Neodymium on the magnesium site in chalcopyrite MgSiAs₂ in I4̄2d was studied in r²SCAN with HSE06 band edges, where its number of unpaired spins in the +1 charge state (4f electrons not counted) equals 0.00 and its number of unpaired spins in the 0 charge state (4f electrons not counted) equals 1. A chemically disordered alloy of Zr₀.₇₆₂W₀.₂₃₈S₂ in P3̄m1 was studied in r²SCAN+rVV10, where its mixing energy equals 37.0 meV per atom, its interaction parameter Ω equals 0.612 eV per shared site, its total spin moment per atom equals 0.03 μB/atom, its calculated density equals 4.52 g/cm3 and its departure of the cell volume from Vegard's law (positive if larger) equals 0.2 %. The (101̄1) facet of Y₄Ag₂GaAl in R3̄m (outermost layer half a plane of Al, subsurface Y) was studied in r2SCAN, where its mean in-plane tensile surface stress equals 0.9 N/m. Within r²SCAN with HSE06 band edges, interstitial F in orthorhombic BaF2 in Pnma (in the growth that favours it most) is found to have an energy of defect formation with the Fermi level at the gap centre of -0.74 eV.